r2SCAN+DMFT at 600 K with a fixed double counting, paramagnetic predicts that Mn3GaC [Pm-3m] has a charge gap of the paramagnetic DMFT solution of 0.0 eV and a maximum instantaneous local moment along a single axis (DMFT) of 2.78 μ_B. r2SCAN+DMFT at 600 K with a fixed double counting, paramagnetic predicts that Co23 Hf6 [Fm-3m] has a charge gap of the paramagnetic DMFT solution of 0.0 eV, a maximum instantaneous local moment along a single axis (DMFT) of 1.64 μ_B and a maximum single-axis long-lived local moment of the paramagnetic phase from DMFT of 1.00 μ_B. PBEsol+DMFT at 600 K with J = 0 eV and a fixed double counting, paramagnetic gives N4 Ni7 Sr3 [Immm] (j: 0.0, double counting: fixed, bands: pbesol, kelvin: 600) a charge gap of the paramagnetic DMFT solution of 0.0 eV, a ratio of the DMFT effective mass to the band mass of 1.81, a Sommerfeld coefficient γ per formula unit from DMFT of 70.0 mJ/(mol K²), a maximum single-axis long-lived local moment of the paramagnetic phase from DMFT of 0.26 μ_B and a maximum instantaneous local moment along a single axis (DMFT) of 1.05 μ_B. PBEsol+DMFT at 600 K with a fixed double counting, paramagnetic gives GaCr3S6 [P3m1] a charge gap of the paramagnetic DMFT solution of 0.7 eV, a maximum instantaneous local moment along a single axis (DMFT) of 3.32 μ_B and a maximum single-axis long-lived local moment of the paramagnetic phase from DMFT of 3.10 μ_B.